First-principles data

Crystal; Space group; Theory; Colour CIELAB (L*); Colour CIELAB (a*); Colour CIELAB (b*); Colour CIELAB (C*)
monoclinic NiCsS; C2/m, no. 12; r2SCAN+rVV10; 52; -6; -7; 9
tetragonal GaRh2LaGe; I4mm, no. 107; r2SCAN; 73; 2; -3; 4
trigonal CrMo6V2; P-3m1, no. 164; r2SCAN; 82; 0.00; 3; 3
monoclinic Zn2La3Ge4; C2/m, no. 12; r2SCAN; 74; 2; 6; 6
cubic SnY3B; Pm-3m, no. 221; r2SCAN; 72; 3; 2; 4
Mg2AuGe; P4/mmm; r2SCAN; 95; -1; 9; 9
tetragonal PaLiAsO; P4/nmm, no. 129; r2SCAN; 64; -3; -6; 7
hexagonal Ga2Mo2C; P63/mmc, no. 194; r2SCAN; 78; 0.00; 1; 2
orthorhombic Al3Cu2NiZrY2; Amm2, no. 38; r2SCAN; 77; 1; 0.00; 1
LiRuAs; P4/nmm; r2SCAN; 76; -5; 1; 5
monoclinic Y4SbPSe2; P2/m, no. 10; r2SCAN+rVV10; 56; -1; -8; 8
tetragonal OsRuSrP2; I-4m2, no. 119; r2SCAN; 68; 6; -1; 7
cubic thallium sesquioxide (Tl2O3); Ia-3, no. 206; r2SCAN; 53; 0.00; 1; 1
tetragonal Ag2CuPt5; I4/mmm, no. 139; r2SCAN; 86; 0.00; 4; 4
Sr2CaAg6; P6/mmm; r2SCAN; 85; 0.00; 0.00; 0.00
tetragonal RuCoTiSc; P4mm, no. 99; r2SCAN; 77; 0.00; -1; 1
Ti2IrTe6; C2/m; r2SCAN+rVV10; 69; 3; 0.00; 3
orthorhombic LaCaGe3; Cmcm, no. 63; r2SCAN; 72; 2; -1; 2
tetragonal Zn5Pd2Rh; I4/mmm, no. 139; r2SCAN; 80; 0.00; 16; 16
LaMgAuGa; F-43m; r2SCAN; 83; 1; 10; 11
orthorhombic NiCe; Cmcm, no. 63; r2SCAN; 79; 1; 0.00; 1
tetragonal SnHf4Si; P4/mcc, no. 124; r2SCAN; 74; 2; 2; 3
cubic ZnRhNiFe; F-43m, no. 216; r2SCAN; 81; -2; -6; 6
orthorhombic MgLi2SbS4; Imma, no. 74; r2SCAN; 55; -2; -2; 3